DFT results

At the SCAN level, ZnRuTi<sub>2</sub> (P4/mmm, tetragonal) (+1% uniaxial strain along [001]) shows an electronic density of states near the Fermi level (within about 0.2 eV) of 0.387 states/eV per atom and an average Fermi velocity of 3.168 10⁵ m/s.

According to HISS, Sr2Ag (Pnnm) has a bulk modulus of 17 GPa.

According to HSE, Ga<sub>2</sub>CuAuSe<sub>4</sub> (I-4, tetragonal) (on the lattice of AuCuIn2Se4) has a calculated E<sub>gap</sub> of 0.53 eV.

According to PET-OMat-S (machine-learned potential), Ag<sub>3</sub>CrS<sub>4</sub> (P-43m, cubic) (on the lattice of CrAg3Se4) has a lowest optical-branch frequency at the BZ center (negative for an imaginary mode) of 41.78 1/cm.

According to PET-MAD-S 1.6 (machine-learned potential), Mo<sub>6</sub>GeSi (Pm-3, cubic) has a bulk modulus of 211 GPa.

According to HSE, Cd<sub>5</sub>S<sub>3</sub>Te<sub>2</sub> (I-4m2, tetragonal) (-1.5% uniaxial strain along [001]) has a lowest optical-branch frequency at the BZ center (negative for an imaginary mode) of 30.98 1/cm.

At the r²SCAN level, Cd<sub>5</sub>S<sub>2</sub>Se<sub>3</sub> (I-4m2, tetragonal) shows a crystal density of 5.228 g/cm^3, a mean NN distance of 2.595 Å, a unit-cell parameter a of 4.267 Å, a lattice constant c of 30.11 Å and a ⟨d<sub>NN</sub>⟩ (Cd site, 4-fold coordination) of 2.612 Å.

At the DFT-LDA level, RbLiWO4 (I-4) shows an E<sub>form</sub> of -2.50 eV per atom.

At the r2SCAN+rVV10 level, ZnGe3O4 (Pmm2) shows an E<sub>form</sub> of -1.14 eV per atom.

At the MVS level, Zn<sub>2</sub>Hg<sub>2</sub>MgS<sub>5</sub> (Imm2, orthorhombic) shows a harmonic average of the effective mass of holes over crystal directions of 0.573 m₀.

According to r²SCAN, MoLa<sub>6</sub>O<sub>12</sub> (R-3, rhombohedral) (+1.5% biaxial strain in the (10-10) plane) has a static k value of 35.4.

At the r2SCAN+SOC level, famatinite Cu<sub>3</sub>SbS<sub>4</sub> (I-42m, tetragonal) (+2.4% biaxial strain in the (100) plane, other dimensions held) shows an electronic density of states near the Fermi level (within about 0.2 eV) of 0.198 states/eV per atom, a ΔE vs. the undeformed cell of 10.71 meV/atom and an average in-plane stress (tensile positive) of 3.582 GPa.

At the rev-vdW-DF2 level, Rb<sub>2</sub>TeBr<sub>3</sub>Cl<sub>3</sub> (Cm, monoclinic) shows a calculated E<sub>gap</sub> of 2.14 eV.

According to TM, FeAg<sub>2</sub>SiS<sub>4</sub> (Fmm2, orthorhombic) has a calculated E<sub>gap</sub> of 0.66 eV.

At the SCAN level, NbTi<sub>2</sub>Si<sub>2</sub> (P4/mbm, tetragonal) shows an E<sub>form</sub> of -0.78 eV per atom.

According to r²SCAN, Ga<sub>2</sub>Cu<sub>2</sub>CaSr (P-3m1, trigonal) (remark: without LO-TO splitting) has a top zone-centre optical mode of 192 1/cm.

According to r²SCAN, ScCa<sub>2</sub>C<sub>3</sub> (Immm, orthorhombic) (on the lattice of Ca2ScO3) has a calculated E<sub>gap</sub> of 0.00 eV.

According to HSE, GeSi<sub>5</sub> (Imm2, orthorhombic) (+1% uniaxial strain along [001]) has a calculated E<sub>gap</sub> of 1.05 eV.

At the r²SCAN level, AlBN<sub>2</sub> (Pmn2<sub>1</sub>, orthorhombic) (at 8 GPa) (remark: without LO-TO splitting) shows a top zone-centre optical mode of 1024 1/cm.

At the GGA-PBEsol level, Ga3AlN4 (Pm) shows an E<sub>form</sub> of -0.80 eV per atom.

At the MACE-MPA-0+D3(BJ) (machine-learned potential) level, Ga<sub>2</sub>Tl<sub>2</sub>S<sub>3</sub>Te (P3m1, trigonal) shows a lowest optical-branch frequency at the BZ center (negative for an imaginary mode) of 18.15 1/cm.

According to PET-MAD-S 1.6 (machine-learned potential), Au<sub>4</sub>K<sub>4</sub>Se<sub>3</sub>S (Pm, monoclinic) has a G<sub>VRH</sub> of 4.35 GPa, a Young's modulus (Voigt–Reuss–Hill average) of 11.60 GPa, a maximum zone-centre phonon frequency ω<sub>max</sub> of the modelled cell of 322.4 1/cm, an energy of mixing ΔE<sub>mix</sub> (reference states: KAuS and KAuSe, both in space group Pnma) of 0.597 meV/atom, a ν<sub>H</sub> of 0.332 and an aggregate compressional wave velocity V<sub>P</sub> of 1.837 km s⁻¹.

At the r2SCAN+rVV10 level, PdAg<sub>5</sub> (P-62m, hexagonal) (on the lattice of Ag5In) shows an electronic density of states near the Fermi level (within about 0.2 eV) of 0.269 states/eV per atom.

According to HSE, GaAl<sub>2</sub>As<sub>3</sub> (R3, rhombohedral) has a volume of 22.9 Å³/atom.

At the GGA-PBEsol level, Zn<sub>2</sub>Ni<sub>4</sub>La (I4/mmm, tetragonal) shows a volume of 13.8 Å³/atom.

According to MACE-MPA-0 (machine-learned potential), In<sub>5</sub>AlNi<sub>2</sub>Ir<sub>4</sub> (I4/mmm, tetragonal) has a bulk modulus of 166 GPa.

According to r2SCAN+D3(BJ), Ba2SnS4 (Ama2) has a static k value of 10.5.

At the r²SCAN level, HfSn<sub>2</sub>GeAs<sub>4</sub> (Cm, monoclinic) shows a volume of 29.2 Å³/atom.

At the HSE level, PbGe2Si2 (R3m) shows an electronic density of states near the Fermi level (within about 0.2 eV) of 0.021 states/eV per atom.

At the Stillinger-Weber (force field) level, HgCd<sub>3</sub>STe<sub>3</sub> (R3m, rhombohedral) shows a volume of 31.4 Å³/atom.

At the MACE-MPA-0 (machine-learned potential) level, In<sub>2</sub>BNP<sub>2</sub> (Cm, monoclinic) (-2.25% uniaxial strain along [001]) shows a lowest optical-branch frequency at the BZ center (negative for an imaginary mode) of 69.38 1/cm.

According to GGA-PBEsol, ScBr<sub>2</sub>I (Cmcm, orthorhombic) has a bulk modulus of 11 GPa.